Calculated properties

We ran r2SCAN+rVV10 on a neutral missing Bi atom (v_Bi) in BiInO2 [P6_3/mmc] and found that its change of the net moment by a vacancy is 0.00 μB.

When Tb3SnTe2 [C2/c] is calculated with r2SCAN+rVV10, the volume is 29.4 Å³ per atom.

When Sr2InF7 [P2_1/c] is calculated with r2SCAN, the magnetic moment is 0.00 μB per atom.

We ran r2SCAN on InTaO4 [C2/c] and found that its density is 8.48 g/cm³, its energy above competing phases is 84 meV/atom and its cohesive energy is 6.14 eV/atom.

We ran r2SCAN+rVV10 on Cd16CTe16 [C2] (no spin) and found that its formation energy is -0.33 eV per atom.

We ran the study of doping limits (r2SCAN+rVV10, against HSE06's band edges) on In2Te2S [Imm2] and found that its n-type doping limit below the conduction-band bottom is -0.083 eV.

When Magnéli phase V4O7 (element: V) is calculated with PBEsol+U+V, the mean U by linear response is 6.50 eV, the mean V to the ligands by linear response is 1.26 eV and the d share of the valence-band top by PBEsol+U+V is 39 %.

When CuMg2GaSe4 [Pmn2_1] is calculated with a fit to the RPA's screening (on r2SCAN's bands), the inverse range of the screening is 1.18 Å⁻¹.